Ga2Y6N in Fm-3m by MACE-MPA-0 (machine-learned potential) → longitudinal speed of sound in a polycrystal 4.726 km/s, transverse speed of sound in a polycrystal 2.701 km/s, elastic Debye temperature 309.0 K
SrMn2Te3 in P-3m1 by PET-OMat-S (machine-learned potential) (remark: not the ground state) → volume 28.7 Å³ per atom